Formula, Symmetry, Case, Functional, WF [eV]
ScNb2Os4Al, P4/mmm, (113) surface, r2SCAN meta-GGA, 3.91
ThGe2, "Cmcm, no. 63", (130)-oriented surface, r2SCAN meta-GGA, 3.89
NiCo3Mn2, "Cmmm, no. 65", (110)-oriented surface, r2SCAN meta-GGA, 4.04
Sc3ZrTiN5, I4mm, (110) surface, DFT (PBEsol), 2.49
Cu11O12, "P-1, no. 2", (001)-oriented surface, r²SCAN+U+rVV10, 6.57
IrW4B4, "C2/m, no. 12", (20-1)-oriented surface, r2SCAN meta-GGA, 4.40
Bi4Pb3Pd3, "R-3, no. 148", (11-20)-oriented surface, r²SCAN+rVV10, 4.14
SnSbSe2S2, "P-3m1, no. 164", (0001)-oriented surface, r²SCAN+rVV10, 5.99
Y5Os4Ge10, P4/mbm, (110) surface, r2SCAN meta-GGA, 3.65
CoFe3Sc2, "P4332, no. 212", (210)-oriented surface, r2SCAN meta-GGA, 3.55
Ni2Pt2Zn3Ge, P4/mmm, "(103) surface, no spin", r2SCAN meta-GGA, 4.84
NbPt, Pmmm, (001) surface, r2SCAN meta-GGA, 4.99